Calculations on randomly placed Pt vacancies in PtSi in Pnma (6.0 per 100 lattice sites, or 12% of the Pt sites) with PBEsol (remark: the perfect host distorts too) yield a shortest Pt–Pt distance of 2.78 angstrom, a minimum interatomic distance r_min for Pt-Si pairs of 2.32 angstrom and a shortest Si–Si distance of 2.38 angstrom.